DFT results

When an O atom (bonded to 3 In at 2.10 to 2.17 Å) in amorphous ternary oxide containing indium and gallium in a mole ratio of 3 to 1 (defect-free, quenched sample 7) is calculated with LAK on r²SCAN geometries (remark: such values missed their lab check; a learned potential made the glass), the quadrupole coupling C_Q of ¹⁷O is 4.46 MHz.